{"formula": "monoclinic Li3CoMn2O6", "sg": "C2", "xc": "r2SCAN meta-GGA", "largest atomic moment [μB]": 3.22, "magnetisation [T]": 0.00, "lead of parallel spins over the best other order [meV per magnetic atom]": -19}
{"formula": "Hf", "sg": "Fm-3m", "xc": "r2SCAN meta-GGA", "bulk modulus [GPa]": 103, "experiment": "Hf (hcp, P63/mmc): bulk modulus = 109 GPa (polycrystal, 298 K)"}
{"formula": "monoclinic MoAs2Te2O10", "sg": "C2/c", "xc": "r2SCAN+rVV10", "magnetic moment [μB per atom]": 0.00}
{"formula": "Pd3Pb", "sg": "Pm-3m", "case": "(111) surface", "xc": "r2SCAN meta-GGA", "work function [eV]": 4.53}